Calculated properties

We ran HSE06 on a sheet of Sn4PtS3Se7 (space group Cm, monoclinic) (2-layer slab) (remark: doubtful) and found that its electron affinity (EA) is 5.06 eV. When Mg3Ni2O6 (space group I4/mmm) is calculated with PBEsol+DMFT, the largest local d moment surviving at long times in the paramagnet is 0.923 μ_B, the instantaneous d-shell moment (maximum over sites) is 1.371 μ_B and the quasiparticle mass enhancement factor m*/mb is 4.513. We ran HSE06 on Cu3ScIn2O6 (space group C2/m) and found that its mean separation ⟨d⟩ between indium and its 6 closest neighbors is 2.181 angstrom and its mean separation ⟨d⟩ between scandium and its 6 closest neighbors is 2.131 angstrom. We ran PBEsol on the (11-20) surface of Pt2CuIn4 (space group R-3m) (10.7 Å film) and found that its work function Φ is 4.38 eV. When HfVSn2O8 (space group Immm, orthorhombic) is calculated with r²SCAN, the shear sound speed (polycrystalline) is 3.828 km s⁻¹ and the elastic Debye temperature θD is 561.1 K. We ran PBEsol on In2Al6As3Sb5 (space group R3m) (remark: doubtful: it relaxed to a cell whose proportions differ from the given one's by over 8%) and found that its calculated energy gap between occupied and unoccupied states is 0.000 eV. We ran r2SCAN+SOC on Hg substituting for In (10-fold site) in BaRh2In9 (space group P6/mmm) (1 in 18) and found that its DOS within ~0.4 eV of EF is 0.243 states/eV per atom. We ran HISS on the K2PtH4(100) surface (space group P4_2/mnm, tetragonal) (5.6 Å slab) and found that its electron affinity (EA) is 1.22 eV. We ran PBEsol on the Li2NbF6(11-20) surface (space group P-31m, trigonal) (9.9 Å slab) and found that its surface energy γ is 0.93 J m-2. When FePt4Pd4 (space group I4/mmm) is calculated with MS1, the DOS within ~0.2 eV of EF is 0.955 states/eV per atom, the spin polarisation near the Fermi level is -6.61 % and the largest on-site spin moment is 3.503 μ_B. We ran PBEsol+DMFT on PtNi5Ga2 (space group I4/mmm) and found that its largest local d moment surviving at long times in the paramagnet is 0.209 μ_B and its instantaneous d-shell moment (maximum over sites) is 1.019 μ_B. When Mn3CoSi (space group P2_13, cubic) is calculated with PBEsol+DMFT, the largest local d moment surviving at long times in the paramagnet is 1.444 μ_B, the instantaneous d-shell moment (maximum over sites) is 2.410 μ_B and the quasiparticle mass enhancement factor m*/mb is 3.139. When the La2PtSe(11-20) surface (space group P6_3/mmc, hexagonal) (4.1 Å slab) is calculated with vdW-DF2 (remark: doubtful: the gap is so narrow that the bands may be crossed or inverted), the calculated bandgap energy is 0.06 eV. When the (100) surface of Ga5N2P3 (space group Imm2) (7.1 Å film) is calculated with PBEsol, the electron affinity (EA) is 4.01 eV. When the double perovskite Ca2FeOsO6(010) surface (11.0 Å slab) is calculated with HISS, the largest on-site spin moment is 4.207 μ_B. When the CdZn2STe2(11-20) surface (space group P3m1, trigonal) (6.4 Å slab) is calculated with PBEsol+D3(BJ) (remark: doubtful: it includes the strain energy of another functional's geometry), the surface energy γ is 0.63 J m-2. When a neutral vacancy on the B sublattice in dolomite-type CaB2SnO6 (supercell size: 40 atoms, reference: pure elements) is calculated with r2SCAN+D3(BJ) (remark: doubtful: it includes the strain energy of another functional's geometry), the formation enthalpy is 11.06 eV. When Bi substituting for Te in SbGaS2Te (space group Cc) (1 in 6) is calculated with HSE06, the calculated energy gap between occupied and unoccupied states is 0.000 eV. When Ni replacing Si in C-type lutetium disilicate (substitution level 1/6) is calculated with r2SCAN+rVV10, the cell spin magnetic moment is 4 μ_B and the largest on-site spin moment is 2.118 μ_B. We ran HSE06 on SrScPt2Ga2 (space group P-3m1, trigonal) and found that its DOS within ~0.2 eV of EF is 0.464 states/eV per atom. We ran SOGGA on a neutral Sr interstitial in Sr2LuBiO6 (space group C2/m) (30-atom cell, from the pure elements) (remark: doubtful: it includes the strain energy of another functional's geometry) and found that its formation enthalpy is 0.91 eV. When a (110) film of Zr3Ag5 (around 7 Å in thickness) is calculated with r²SCAN, the work function Φ is 4.15 eV. When neutral antisite Ta on the Nb sublattice (site 1 of 2) in TaNb2MoS8 (space group Cm, monoclinic) (24-atom supercell) is calculated with r2SCAN+D3(BJ), the DOS within ~0.4 eV of EF is 0.524 states/eV per atom. We ran PBEsol on HfZr5Al2N2 (space group Amm2, orthorhombic) and found that its enthalpy of formation is -1.06 eV/atom.